Calculated properties

bare W(110) surface, surface W atom (bonded to 2 H and 10 W, and to C and Hf of the adsorbate; 0.1 Å above the adsorbate-free surface's top heavy atom) beside reacted HfCp2Cl2 (split into C10H9ClHf (on W), H (on W) and Cl (on W)), surface coverage 0.88 nm⁻² / r2SCAN+rVV10 (remark: other products may be lower) / d_min(W–H) 2.16 Å / W-H bond length (max) 2.17 Å / smallest bonded W–W distance 2.72 Å / longest W–W bond length 3.25 Å / distance from surface W to the bonded C atom of the adsorbate 2.65 Å / distance from surface W to the bonded Hf atom of the adsorbate 3.32 Å